We ran harmonic transition-state theory on optB88-vdW//rev-vdW-DF2 on O$_2$_ad → 2 O_ad on Rh(211) with a preadsorbed O layer of 16.9 atoms nm⁻² (supercell area of 1.07 nm²) (remark: the same calculation in rev-vdW-DF2 missed its lab check on clean surfaces' barriers; the surface itself rearranges; the layer rearranges into a higher form than its reference, and a lower one may exist; the layer has a lower arrangement that the search missed; may include a further rebuilding of the surface; the layer is metastable) and found that its log10 of the forward rate constant in s⁻¹ at 200 °C is 10.8, its log10 of the forward rate constant in s⁻¹ at 300 °C is 11.2 and its log10 of the forward rate constant in s⁻¹ at 400 °C is 11.6.